DFT results

| Formula | Space group | System | Theory | ΔE_f [eV atom⁻¹] | expt. |
|---|---|---|---|---|---|
| triclinic chromium vanadium oxide (Cr₂VO₅) | P1̄, #2 | - | r2SCAN | -2.49 | - |
| cubic Ag₃VO₄ (silver orthovanadate) | P2₁3, #198 | - | r2SCAN | -1.16 | - |
| monoclinic GeSi₂Te₅ | P2₁/c, #14 | - | HSE06+D3 | -0.04 | - |
| Na4MgTi4Te9 | P3m1 | - | r2SCAN | -0.97 | - |
| Sc2GeSe5 | Pmm2 | - | r2SCAN+rVV10 | -1.31 | - |
| triclinic LuOsPd intermetallic | P1, #1 | - | r2SCAN | -0.57 | - |
| orthorhombic scandium oxide (Sc₈O₁₁) | P2₁2₁2₁, #19 | NM calculation | r2SCAN | -3.69 | - |
| GeSe2 | P42/nmc | - | r2SCAN+rVV10 | -0.27 | GeSe2 (phase not stated): formation enthalpy = -93.2 kJ/mol (298.15 K) |
| SrCrCoPdP3 | Pnma | - | r2SCAN | -0.68 | - |
| GeIrO4 | P-421m | - | r2SCAN | -1.35 | - |
| tetragonal zinc indium gallium sulfide (ZnInGaS₄) | I4̄, #82 | - | r2SCAN+rVV10 | -0.85 | - |
| hexagonal yttrium boride (Y₅B₂) | P6̄m2, #187 | - | r2SCAN | -0.21 | - |
| Na3Y2TiSe6 | P-3m1 | - | r2SCAN | -1.77 | - |
| monoclinic MoNSeO₇ | P2₁/c, #14 | - | r2SCAN+rVV10 | -1.11 | - |
| orthorhombic yttrium cobalt silicide (YCoSi₂) | Immm, #71 | - | r2SCAN | -0.68 | - |
| monoclinic silver platinum selenide (Ag₄PtSe₃) | P2₁/c, #14 | - | r2SCAN+rVV10 | -0.16 | - |
| rhombohedral indium phosphide (In₃P₂) | R3̄m, #166 | - | r2SCAN+rVV10 | -0.18 | - |
| CoMnO3(OH) | Pc | - | r2SCAN+rVV10 | -1.60 | - |
| monoclinic hafnium ruthenium telluride (HfRu₂Te₆) | Pm, #6 | - | r2SCAN+rVV10 | -0.57 | - |
| triclinic Sr₄O₆S₂ | P1, #1 | - | r2SCAN | -2.53 | - |
| hexagonal FeSrSi₂O₆ | P6₃/mcm, #193 | - | r2SCAN+U | -2.70 | - |
| triclinic AlSeF₇ | P1, #1 | - | r2SCAN | -2.68 | - |
| ScGaN2 | Pmn21 | - | r2SCAN | -1.37 | - |
| monoclinic Zr₂InSiN₅ | P2₁/c, #14 | - | r2SCAN | -1.23 | - |
| AlMnCu₂ Heusler alloy | - | - | r2SCAN | -0.23 | - |
| Wadsley–Roth VNb₉O₂₅ | - | - | r2SCAN+rVV10 | -2.90 | - |
| orthorhombic zinc indium telluride (ZnInTe) | Amm2, #38 | - | r2SCAN+rVV10 | -0.34 | - |
| trigonal magnesium aluminum selenide (MgAl₂Se₄) | P3̄m1, #164 | - | r2SCAN | -1.14 | - |
| cubic TaMn intermetallic | Pm3̄m, #221 | - | PBEsol | -0.24 | - |
| rhombohedral Mg₃(BO₃)₂ (magnesium orthoborate) | R3̄c, #167 | - | r2SCAN | -2.71 | - |
| orthorhombic indium titanium nitride (InTiN₂) | Pna2₁, #33 | - | r2SCAN | -0.70 | - |
| cubic cesium sodium titanium sulfide (CsNa₃TiS₄) | P4̄3m, #215 | - | HSEsol | -1.40 | - |